DFT results

compound, space group, system, functional, DOS within ~0.4 eV of EF [states/eV per atom]
GaTi5, "Cmmm, orthorhombic", -, DFT (LDA), 1.311
C6MoSi5, "P3m1, trigonal", -, hybrid DFT (HSE06), 0.110
Mo3Se7TaTe, "P3m1, trigonal", at 4.5 GPa, r2SCAN+rVV10, 0.215
HfN6Ta2Ti3, "P-6m2, hexagonal", -, r2SCAN+SOC, 0.378